Computed values

At the r2SCAN meta-GGA level, Pa3Ni20B6 (Fm-3m) shows a formation enthalpy of -0.4 eV atom⁻¹. According to r2SCAN meta-GGA, Na11Bi9 (I4/m) has a formation enthalpy of -0.4 eV atom⁻¹. At the r2SCAN+U level, Ba2FeSbO6 (Cmmm) shows a formation enthalpy of -2.4 eV atom⁻¹. According to PBE0, RbKMgF4 (P-6) has a formation enthalpy of -3.2 eV atom⁻¹.